We ran MACE-MPA-0 (machine-learned potential) on Ta4RuS8 (P-3m1) (remark: doubtful: it includes the strain energy of another functional's geometry) and found that its ΔE_f is -0.89 eV per atom.

We ran PBE on PbSi₃Ge₄ (Amm2, No. 38) and found that its ΔE_f is 0.16 eV per atom.

When Ti₂CN (Cm, No. 8) is calculated with PBE (remark: doubtful: it includes the strain energy of another functional's geometry), the ΔE_f is -1.37 eV per atom.

We ran r2SCAN on NiPtTe₂ (P3̄m1, No. 164) (remark: doubtful: it includes the strain energy of another functional's geometry) and found that its ΔE_f is -0.18 eV per atom.

We ran PBEsol on TaHfN₂ (P4/nmm, No. 129) (remark: doubtful: it includes the strain energy of another functional's geometry) and found that its ΔE_f is -1.51 eV per atom.

We ran vdW-DF-cx on TiZrGe₂ (P6̄m2, No. 187) (relaxed from P3m1) and found that its ΔE_f is -0.64 eV per atom.

When NbZrSr₂O₆ (P4/mmm, No. 123) is calculated with PBE, the ΔE_f is -3.02 eV per atom.

When TiNbCN (R3m, No. 160) is calculated with SCAN (remark: doubtful: it includes the strain energy of another functional's geometry), the ΔE_f is -1.25 eV per atom.

We ran PBEsol on TiSi₂C₃ (Cmc2₁, No. 36) and found that its ΔE_f is -0.15 eV per atom.

We ran PBEsol on AlNbHfC (P3m1, No. 156) and found that its ΔE_f is -0.67 eV per atom.

We ran PBE on Ru₆TiSrSi₄ (P6/mmm, No. 191) (remark: doubtful: it includes the strain energy of another functional's geometry) and found that its ΔE_f is -0.31 eV per atom.

We ran PET-OMat-S (machine-learned potential) on TiMoCo2Si2 (P21/m) and found that its ΔE_f is -0.68 eV per atom.

We ran SevenNet-0 (machine-learned potential) on Ni₂CoMn (Pmmm, No. 47) and found that its ΔE_f is 0.02 eV per atom.

We ran PBEsol on Ni₄PdPtCo₂ (Pmmm, No. 47) and found that its ΔE_f is 0.00 eV per atom.

We ran PBE on SrPbNF (R3m, No. 160) (remark: doubtful: it includes the strain energy of another functional's geometry) and found that its ΔE_f is -1.42 eV per atom.

We ran PBE on V₂NbO₆ (P3̄m1, No. 164) and found that its ΔE_f is -2.19 eV per atom.

When 4H-tin disulfide is calculated with PET-OMat-S (machine-learned potential) (remark: doubtful: it includes the strain energy of another functional's geometry), the ΔE_f is -0.37 eV per atom. As measured, SnS2 (P-3m1) has a formation enthalpy of -167 kJ/mol (298 K).

When Ga₆Co₆Mg (P6/mmm, No. 191) is calculated with PBE (remark: doubtful: it includes the strain energy of another functional's geometry), the ΔE_f is -0.19 eV per atom.

When an atomically thin sheet of Mo₂WS₆ is calculated with MACE-MPA-0 (machine-learned potential), the ΔE_f is -0.87 eV per atom.

We ran MACE-MPA-0 (machine-learned potential) on LaYAl2O6 (I-42m) and found that its ΔE_f is -3.44 eV per atom.

When Ti₂CaSrO₆ (I4̄2m, No. 121) is calculated with MACE-MPA-0 (machine-learned potential), the ΔE_f is -3.28 eV per atom.

We ran PBE on Al₇Ni₁₆Er₆ (Fm3̄m, No. 225) and found that its ΔE_f is -0.59 eV per atom.

When YInSc₂N₄ (P4/mmm, No. 123) is calculated with PBEsol, the ΔE_f is -1.41 eV per atom.

We ran r2SCAN on BaB₂C₆ (Amm2, No. 38) (remark: doubtful: it includes the strain energy of another functional's geometry) and found that its ΔE_f is -0.28 eV per atom.